hafnium tungstate (P-3m1), n-type conduction by HSE06 + spin-orbit coupling -> thermoelectric power (TEP) at 900 K with doping of 1e+18 per cubic centimetre -678 uV/K, thermoelectric power (TEP) at 900 K with doping of 1e+19 per cubic centimetre -480 uV/K, thermoelectric power (TEP) at 900 K with doping of 1e+20 per cubic centimetre -288 uV/K, thermoelectric power (TEP) at 900 K with doping of 1e+21 per cubic centimetre -128 uV/K
lithium tetrachlorogallate (P2_1/c), n-type conduction by HSE06 + spin-orbit coupling -> thermoelectric power (TEP) at 900 K with doping of 1e+18 per cubic centimetre -580 uV/K, thermoelectric power (TEP) at 900 K with doping of 1e+19 per cubic centimetre -382 uV/K, thermoelectric power (TEP) at 900 K with doping of 1e+20 per cubic centimetre -194 uV/K, thermoelectric power (TEP) at 900 K with doping of 1e+21 per cubic centimetre -61 uV/K